DFT results

Formula, Theory, Remark, Result
amorphous La53Te47 oxide, r2SCAN+rVV10, a learned potential made the glass; this method failed its lab check; its conductivities tend to be low, Allen-Feldman thermal conductivity at 300 K 0.532 W/(m K); thermal diffusivity at 300 K 0.266 mm²/s
"a-Ta–Ga–Ti–O (12.6 at.% Ta, 12.3 at.% Ga, 8.3 at.% Ti and 66.7 at.% O)", r2SCAN+rVV10, a learned potential made the glass; this method failed its lab check; its conductivities tend to be low, Allen-Feldman thermal conductivity (600 K) 0.919 W/(m K)
"a-Ba–Al–Hf–O (16.5 at.% Ba, 14.4 at.% Al, 10.3 at.% Hf and 58.8 at.% O)", r2SCAN+rVV10, a learned potential made the glass, electronic dielectric constant 3.23; static dielectric constant 13.5
amorphous Ta79Nb21 oxide, r2SCAN with HSE06's shift, a learned potential made the glass, computed Tauc gap 4.507 eV; refractive index at 633 nm 2.110
"a-Sn–Zn–Ga–Ge–O (23.7 at.% Sn, 5.4 at.% Zn, 4.3 at.% Ga, 2.5 at.% Ge and 64.2 at.% O)", r2SCAN+rVV10, a learned potential made the glass, density 6.174 g/cm³; Young's modulus 118.959 GPa; mean coordination of the cations 5.395; mean bond length 2.023 Å; formation energy -1.751 eV/atom
"a-Zr–Hf–O (30.7 at.% Zr, 2.7 at.% Hf and 66.7 at.% O)", r2SCAN with HSE06's shift, a learned potential made the glass, computed Tauc gap 5.049 eV; refractive index at 633 nm 2.210
"a-Si–Al–O–N (36.2 at.% Si, 5.9 at.% Al, 11 at.% O and 46.9 at.% N)", r2SCAN, a learned potential made the glass, static dielectric constant 8.163
"a-Al–Ti–Te–O (12 at.% Al, 4.6 at.% Ti, 18.7 at.% Te and 64.7 at.% O)", r2SCAN+rVV10, a learned potential made the glass, harmonic heat capacity (500 K) 0.550 J/(g K); harmonic heat capacity (600 K) 0.571 J/(g K)